Computed values

Task: estimate the DFT-r2SCAN result for Pd3Sb2S2 (space group I213).
Answer: free-carrier plasma energy without interband screening 3.28 eV, lowest plasmon energy 18.94 eV, plasmonic figure of merit −ε′/ε″ at 633 nm 0.14, solar absorptance αs (opaque) 41 %, visible light transmission (VLT) through a 10 nm film 28 % and average interband ε₂ between 800 and 2500 nm 44

Q: What does DFT-r2SCAN give for rhombohedral Zn3Pd4Zr (space group R-3m)?
A: The free-carrier plasma energy without interband screening is 5.22 eV, the minimum unscreened plasma energy over polarizations is 4.60 eV, the lowest plasmon energy is 11.87 eV, the solar absorptance αs (opaque) is 40 %, the visible light transmission (VLT) through a 10 nm film is 28 % and the width of the photon-energy range with hyperbolic dispersion is 0.00 eV.

Q: What does DFT-r2SCAN give for V4Ru4Rh5 (space group I4/m)?
A: The free-carrier plasma energy without interband screening is 3.44 eV, the minimum unscreened plasma energy over polarizations is 3.11 eV, the lowest plasmon energy is 9.83 eV, the plasmonic figure of merit −ε′/ε″ at 633 nm is 0.15, the solar absorptance αs (opaque) is 28 % and the visible light transmission (VLT) through a 10 nm film is 7 %.

Q: What does DFT-r2SCAN give for orthorhombic Au3SiBi (space group Pmn21)?
A: The free-carrier plasma energy without interband screening is 3.97 eV, the minimum unscreened plasma energy over polarizations is 3.52 eV, the lowest plasmon energy is 9.97 eV, the plasmonic figure of merit −ε′/ε″ at 633 nm is 0.13, the solar absorptance αs (opaque) is 36 % and the visible light transmission (VLT) through a 10 nm film is 16 %.